DFT results

r2SCAN+rVV10 gives BaSb2 in P21/m, monoclinic a ρλ along the worst axis of 440 ×10⁻¹⁶ Ω m².